First-principles data

Q: What does r²SCAN+rVV10 give for TiTeSe in P2₁/m, #11?
A: The R(450 nm) is 33 %, the R(550 nm) is 30 %, the R(633 nm) is 36 % and the R(650 nm) is 38 %.